DFT results

compound  symmetry  method  remark  result
Ac3Ga6O14  P321  DFT-HSE06  -  sizes of the largest moments within atomic spheres (O) 0.20 μB
TbBr  R-3m  DFT-HSE06  4f moments left out  sizes of the largest moments within atomic spheres (Tb) 0.14 μB
MgMnSbO6  P-31c  DFT-HSE06  -  sizes of the largest moments within atomic spheres (Mn) 2.74 μB; sizes of the largest moments within atomic spheres (O) 0.37 μB
CsCd2F6  P-31m  DFT-HSE06  -  sizes of the largest moments within atomic spheres (F) 0.21 μB; sizes of the largest moments within atomic spheres (Cd) 0.10 μB